Computed values

According to vdW-DF3-opt2, Ga<sub>2</sub>InS<sub>3</sub>Sc<sub>6</sub> in C2/m, #12 has an atomic volume of 19 Å^3/atom. At the MACE-MPA-0 (machine-learned potential) level, NiP<sub>3</sub>Si<sub>2</sub> in Imm2, #44 ([100] axis strained uniaxially by +2%) shows an atomic volume of 17 Å^3/atom. According to DFT (r2SCAN), AtBe<sub>2</sub>P in I-42d, #122 has a theoretical density of 5.132 g/cc, a mean NN distance of 2.276 Å, a lattice parameter a of 5.567 Å, a cell length c of 10.82 Å and a mean distance d<sub>avg</sub> of the 2 nearest atoms from the Be site of 2.125 Å. According to SCAN, HfO<sub>4</sub>Zr in Pc, #7 (+1% (001) biaxial strain) has a theoretical E<sub>gap</sub> of 4.3 eV. At the r2SCAN-L level, Au<sub>2</sub>GaHf in P4/mmm, #123 shows a theoretical E<sub>gap</sub> of 0.0 eV. According to DFT (r2SCAN), BePb<sub>2</sub>SSe<sub>2</sub> in P-3m1, #164 has a theoretical density of 7.300 g/cc, a mean NN distance of 2.770 Å, a lattice parameter a of 3.963 Å, a cell length c of 10.26 Å and a mean distance d<sub>avg</sub> of the 6 nearest atoms from the Be site of 2.613 Å. According to r2SCAN+D3(BJ), Br<sub>6</sub>GaRh in C2, #5 (remark: doubtful) has an effective mass of electrons of 1.51 m0. According to PET-MAD-S 1.6 (machine-learned potential), Ag<sub>4</sub>Al<sub>3</sub> in Immm, #71 (+2% (001) biaxial strain) has an atomic volume of 17 Å^3/atom. According to DFT (r2SCAN), P<sub>4</sub>ReTa<sub>2</sub>W in P-6m2, #187 has an atomic volume of 15 Å^3/atom. At the DFT (LDA) level, RbGaBr6 in P1 (remark: doubtful) shows an effective mass of electrons of 1.75 m0. At the DFT (PBEsol) level, CuMoRh<sub>2</sub> in Pmmm, #47 shows a K<sub>0</sub> of 264 GPa. At the DFT (PBEsol) level, layered perovskite F<sub>4</sub>MgRb<sub>2</sub> ([100] axis strained uniaxially by +3%) shows a strain energy of 2.968 meV/atom and a longitudinal stress in uniaxial tension (+) or compression (−) of 1.901 GPa. According to DFT (LDA), Cd3HgSe2Te2 in P3m1 has a formation energy of -0.4 eV per atom. According to DFT (PBEsol), CuNbZn in Cmcm, #63 has a theoretical E<sub>gap</sub> of 0.0 eV. In the lab, Br6Cs2Hf (Fm-3m) shows a = 10.91 Å (K2PtCl6 type). At the DFT (r2SCAN) level, cubic Br<sub>6</sub>Cs<sub>2</sub>Hf (relaxed from Fm-3m) shows a lattice parameter a of 10.97 Å, a theoretical density of 4.646 g/cc, a mean NN distance of 2.899 Å and a smallest separation between any hafnium atom and another atom of 2.618 Å. At the DFT (PBEsol) level, N<sub>2</sub>SiZn in I-42d, #122 (under biaxial strain of +3% in the (110) plane, other dimensions fixed) shows a lowest zone-centre optic mode frequency (negative when imaginary) of 165.0 cm-1.